DFT results

When RbAlC2O6 (#148) is calculated with optB86b-vdW, the cell volume per atom is 12.2 Å³/atom.

We ran PET-MAD-S 1.6 (machine-learned potential) on layered perovskite Rb2MgF4 and found that its cell volume per atom is 16.2 Å³/atom.